Computed values

Si(100)-(2×1), with one H on each dimer atom, after 3.4 exchanges per nm² of H for F, one impact of a neutral 25 eV Ar atom, incident along the normal, on a line that passes 1.44 Å from F 1.5 Å above the top and 1.75 Å from Si at the top, slab at 0 K, at the moment of the greatest force on the projectile; r2SCAN+rVV10 on r2SCAN geometries (remark: not checked against measurements; one trajectory, not a mean); relative potential energy (reference: substrate at rest, projectile far from the surface) 8.58 eV